DFT results

The (010) surface of K2AuCoO4 (Amm2) (11.1 Å film) was studied in SevenNet-0+D3(BJ) (machine-learned potential), where its E_surf equals 0.35 J/m². Within PET-MAD-S 1.6 (machine-learned potential), the (110) facet of tetragonal ordered Sr0.5Ca0.5O (#123) (7.4 Å thin film) is found to have an E_surf of 0.63 J/m². The (0001) facet of rhombohedral Ti4Mo3 (#166) (12.8 Å thin film) was studied in r²SCAN, where its E_surf equals 2.80 J/m². The (001) facet of orthorhombic Ca3RhCu (#59) (6.5 Å thin film) was studied in r²SCAN+SOC, where its E_surf equals 0.58 J/m². Within HSE, the (10-10) facet of rhombohedral YAgAl4Ge2 (#166) (3.6 Å thin film) (remark: doubtful: it includes the strain energy of another functional's geometry) is found to have an E_surf of 1.17 J/m². The (11-20) surface of Ti2Cr2C3N (R-3m) (7.3 Å film) was studied in GGA-PBEsol, where its E_surf equals 3.03 J/m². The (001) surface of HfNbSn (I4/mmm) (22.7 Å film) was studied in PET-OMAD-S (machine-learned potential), where its E_surf equals 1.03 J/m². The (110) facet of tetragonal Zr4NO (#109) (10.7 Å thin film) was studied in WC (remark: doubtful: it includes the strain energy of another functional's geometry), where its E_surf equals 2.62 J/m².